compound; case; theory; remark; Bader charge of the attacked Sn [e]; Bader charge of the leaving O [e]; Bader charge of the molecule's attacking H [e]; Bader charge of the transferred H [e]
vitreous ZnSnO3; reaction Sn-O + H2 → Sn-H + H-O of one molecule with one Sn-O bond, d(Sn–O) = 2.09 Å, chosen as typical, attacked SnO_6 site, leaving O coordinated by 2 Sn and 1 Zn (98°, 108° to the bond), molecule beside the bond, unreacted; r2SCAN+rVV10; a learned potential made the glass; 2.55; -1.29; 0.01; -0.03